Computed values

At the PET-OMat-S (machine-learned potential) level, Mn₂HfP₂ (I4/mmm, #139) shows an elastic tensor component C44 of 105.3 GPa, a ν (Hill average) of 0.289, a longitudinal sound speed in the polycrystalline material of 6.006 km/s, a transverse sound velocity vt of the polycrystalline aggregate of 3.271 km/s and a θD from elastic constants of 460.7 K.
At the PET-OMat-S (machine-learned potential) level, Pt₂MnTa (I4/mmm, #139) shows an elastic tensor component C44 of 130.8 GPa, a ν (Hill average) of 0.271, a longitudinal sound speed in the polycrystalline material of 4.488 km/s, a transverse sound velocity vt of the polycrystalline aggregate of 2.515 km/s and a θD from elastic constants of 336.0 K.
According to PET-MAD-S 1.6 (machine-learned potential), Fr3K2AgP2 (R-3m) has an elastic tensor component C44 of 4.48 GPa, a maximum phonon frequency at Γ (simulation cell) of 265.0 cm-1, a ν (Hill average) of 0.360, a longitudinal sound speed in the polycrystalline material of 2.405 km/s, a transverse sound velocity vt of the polycrystalline aggregate of 1.125 km/s and a θD from elastic constants of 114.1 K.
According to Stillinger-Weber (force field), ordered ZnS₀.₄Te₀.₆ (I4̄m2, #119) has an elastic tensor component C44 of 22.83 GPa, a ν (Hill average) of 0.352, a longitudinal sound speed in the polycrystalline material of 4.635 km/s, a transverse sound velocity vt of the polycrystalline aggregate of 2.217 km/s and a θD from elastic constants of 254.4 K.